crystal  space group  functional  remark  a-axis electron mean free path at 295 K, ρλ/ρph [nm]  electron mean free path in the c direction at 295 K, as the ρλ product over the electron-phonon resistivity [nm]  current-weighted average electronic mean free path in the a direction at 295 K [nm]  c-axis electron mean free path at 295 K (current-weighted average) [nm]
CInTi2  P63/mmc, #194  r2SCAN with spin–orbit coupling + Boltzmann transport  the same calculation in r2SCAN missed its lab check  16.8  18.2  18.4  18.3